Task: estimate the rev-vdW-DF2 result for the reaction Ir(acac)(CO)2* → Ir(acac)(CO)* + CO* on Ir(111) precovered with 1.2 acac per nm² (1.61 nm² cell, acac: acetylacetonate).
Answer: Ir–C distance in the transition state, breaking bond 2.92 Å, magnitude of the imaginary vibrational wavenumber at the saddle point, slab kept rigid 170 1/cm, net Bader charge of the adsorbate at the transition state -0.31 e and ZPE correction to Ea,fwd -0.03 eV

Q: What does rev-vdW-DF2 give for IrCl(CO)3* decomposition to IrCl(CO)2* + CO* on an Si-terminated IrSi(011) slab with axes labelled so that b < a < c (remark: it probably has a faster way to split)?
A: The Ir–C distance in the transition state, breaking bond is 2.55 Å, the magnitude of the imaginary vibrational wavenumber at the saddle point, slab kept rigid is 67 1/cm, the net Bader charge of the adsorbate at the transition state is -1.13 e and the ZPE correction to Ea,fwd is -0.01 eV.

Q: What does rev-vdW-DF2 give for Ir(CO)2* dissociation into Ir(CO)* and CO* on the Al/Ir-terminated IrAl(110) surface (remark: an earlier saddle may be higher)?
A: The Ir–C distance in the transition state, breaking bond is 2.59 Å, the magnitude of the imaginary vibrational wavenumber at the saddle point, slab kept rigid is 176 1/cm, the net Bader charge of the adsorbate at the transition state is -1.27 e and the ZPE correction to Ea,fwd is -0.04 eV.